| Formula | System | Theory | Remark | V_rel (q = 0) [Å^3] |
|---|---|---|---|---|
| alpha-quartz SiO2 | B-on-Si substitution paired with a Hf-on-Si substitution, lowest-energy configuration for each charge state | DD-r2SCAN | not checked against measurements | 3.7 |